Calculations on trigonal CsLiTeCl6 (P312, #149) with hybrid DFT (HSE06) yield a conduction-band effective mass of 1.82 mₑ.
Calculations on Ti substituting for Sc (4-fold site) in Sc2CrC2 (C2/m) (1 in 12) with OFR2 yield an average DOS within approximately ±0.4 eV of the Fermi level of 0.595 states/eV per atom.
Calculations on tetragonal BaGa (I4/mmm, #139) with SOGGA11 yield an average DOS within approximately ±0.4 eV of the Fermi level of 0.742 states/eV per atom.
Calculations on a neutral Se-site vacancy (site 4 of 7) in trigonal NbW3Se7Te (P3m1, #156) (48-site supercell) with mBEEF yield an average DOS within approximately ±0.4 eV of the Fermi level of 0.155 states/eV per atom.
Calculations on monoclinic PdPt9Al6 (Cm, #8) (pair in the close arrangement) with r2SCAN+SOC yield an average DOS within approximately ±0.4 eV of the Fermi level of 0.286 states/eV per atom.
With DFT (r2SCAN), we obtain for the tetragonal TaNbCrRu(110) surface (P4mm, #99) (thickness t = 4.4 Å) a net magnetization of 0.49 μ_B/atom.
Calculations on the tetragonal TiRh2Al(100) surface (I4/mmm, #139) (thickness t = 6.2 Å) with hybrid DFT (HSE06) yield a calculated energy gap of 0.00 eV.
With optB88-vdW, we obtain for hexagonal IrAl3 (P63/mmc, #194) an average DOS within approximately ±0.4 eV of the Fermi level of 0.228 states/eV per atom.
With DFT (r2SCAN), we obtain for As replacing Sb in orthorhombic Au3Sb2 (Ibam, #72) (1/12 substitution) an energy of substitution of 0.31 eV.
With DFT (r2SCAN), we obtain for a neutral Pd vacancy (12-fold site) in Pd6SnSb2 (P-62m) (27-atom cell, from the pure elements) an energy of formation of 0.88 eV.
Calculations on AlIn5Ga6O18 (P1) with DFT (r2SCAN) yield an energy at which optical absorption first reaches 10 per micrometre of 3.854 eV, a spectral reflectance at 589 nm of 8.864 %, an index of refraction at 589 nm of 1.848, an Im(ñ) at 589 nm of 0.000, an index of refraction at 193 nm of 1.770 and an Im(ñ) at 193 nm of 0.463.
Calculations on Ga substituting for Al in V6AlSn (Pm-3) (1 in 4) with DFT (r2SCAN) yield a spin polarization near EF of -25.28 %, a total magnetic moment per cell of 10.48 μ_B and a max. atomic spin moment ms of 0.351 μ_B.
With PET-OMat-S (machine-learned potential), we obtain for monoclinic Pt4Mg5Ga (C2/m, #12) a formation energy per atom of -0.71 eV per atom.
With hybrid DFT (HSE06), we obtain for monoclinic Ba3In2As2P2 (Cm, #8) a calculated energy gap of 0.76 eV.
Calculations on Ta substituting for Se (site 1 of 2) in γ-GaSe (R3m) (12.5% Ta) with rev-vdW-DF2 yield a total magnetic moment per cell of 0.958 μ_B and a max. atomic spin moment ms of 0.582 μ_B.
Calculations on a neutral Bi self-interstitial in monoclinic FeBi2F8 (C2/m, #12) (33-site supercell) with DFT-PBEsol yield a total magnetic moment per cell of 13 μ_B and a max. atomic spin moment ms of 3.621 μ_B.